| crystal | symmetry | theory | mixing enthalpy with respect to Pbam Ba2SnO4 and Pbam Cd2SnO4 [meV per atom] |
|---|---|---|---|
| orthorhombic BaCdSnO4 | Pmc2_1 | vdW-DF3-opt2 | 22.43 |